Calculated properties

1. PbPt3S4 (Pmmm): DFT-PBEsol D(E) averaged from about 0.2 eV below to about 0.2 eV above EF 0.405 states/eV per atom
2. Al6N8SiZn (Pm): DFT-PBEsol volume per atom 10 Å^3/atom
3. Ni (P63/mmc): DFT-PBE density of states at the Fermi level 1.705 states/eV per atom, ⟨vF⟩ 2.210 10⁵ m/s, spin polarisation near the Fermi level -80.36 %, max. atomic spin moment ms 0.669 Bohr magnetons; vs experimental value: Ni (fcc, Fm-3m): ordered moment 0.6 μB (for Ni, 0 K, neutron diffraction)
4. TiO2(B) (C2/m), +3% biaxial strain in the (001) plane: GFN1-xTB (tight binding) E(ε) − E(0) 15.69 meV per atom, avg. in-plane stress (+ = tension) 7.143 GPa